Simulation summary

r²SCAN run on amorphous form of InGaZnO₄, In atom (with a share of the trapped electrons; neighbours O at 2.20, 2.25, 2.41 and 2.44 Å; nearest metal Zn at 2.67 Å; 2.06 Å from the defect) at an O vacancy holding one H (charge -1; as H on metal; the missing O was bonded to 2 In, 1 Ga and 1 Zn; nearest metals In at 2.1 Å, Ga at 2.1 Å, Zn at 2.2 Å, In at 2.3 Å and Zn at 3.3 Å) (remark: such values missed their lab check, which had only other elements; a learned potential made the glass; it may ionize in a larger cell; metals trap two of the electrons, and in HSE06 such forms are almost never as stable as charge +1) finished: ¹¹⁵In nuclear quadrupole coupling constant (C_Q) = -261 MHz, quadrupolar asymmetry = 0.58